Calculated properties

Q: What does r2SCAN+rVV10 give for TiP2O7 (P21/c)?
A: The energy of formation is -2.73 eV/atom.

Task: estimate the r2SCAN result for BaRe₂O₈ (Fddd).
Answer: energy of formation -2.21 eV/atom

Task: estimate the r2SCAN result for Y₄Si₃H₄Br₄F₁₀ (P1̄).
Answer: energy of formation -2.67 eV/atom

Task: estimate the r2SCAN+D4 result for PtS2 (R-3m).
Answer: energy of formation -0.44 eV/atom
When PtS2 (P-3m1) is measured, the formation enthalpy is -108.8 kJ/mol.

Task: estimate the r2SCAN+rVV10 result for Cs2PdSe16 (P-4b2).
Answer: energy of formation -0.35 eV/atom

Task: estimate the r2SCAN result for FeCoSi₄ (R3̄m).
Answer: energy of formation -0.24 eV/atom

Task: estimate the r2SCAN result for GaAl3As4 (P63mc).
Answer: energy of formation -0.57 eV/atom

Task: estimate the r2SCAN result for YGeSbTe₄ (Pnma).
Answer: energy of formation -0.62 eV/atom